First-principles data

DFT-LDA run on ZnScAlSSe3 (space group P1) finished: computed band gap = 2.0 eV
PBEsol+D3(BJ) run on Rb2CdF2I2 (space group I4/mmm), -1.5% biaxial strain in the (001) plane, other dimensions held finished: computed band gap = 2.4 eV
HSEsol run on SnGe8C3 (space group Pmm2) finished: computed band gap = 0.0 eV
DFT (PBEsol) run on TiGa2Al (space group I-4m2), using the ZrGa2Al cell parameters finished: computed band gap = 0.0 eV